Computed values

formula & symmetry & functional & lattice constant a [Å] & lattice constant b [Å] & lattice constant c [Å] & density [g/cm³] & mean distance to the nearest neighbour [Å] & β of the conventional cell [°] \\
\hline
Pt$_{2}$Ni$_{2}$GeSi$_{3}$ & Pm & DFT-PBE & 5.449 & 3.507 & 5.936 & 9.728 & 2.350 & 90.37 \\